DFT results

- HgHfS₃ (space group C2/m): r2SCAN, of the electrons alone refractive index anisotropy (Δn) 0.913, refractive index (RI) 2.824
- Tl₂SnSb₂Se₆ (space group P3̄): r2SCAN, of the electrons alone refractive index anisotropy (Δn) 0.349, refractive index (RI) 3.167
- RbHgGeF₆ (space group P1̄): HSE06, of the electrons alone, at long wavelengths refractive index anisotropy (Δn) 0.133, refractive index (RI) 1.411
- LiSrP (space group Pnma): r2SCAN, of the electrons alone, at long wavelengths refractive index anisotropy (Δn) 0.042, refractive index (RI) 2.663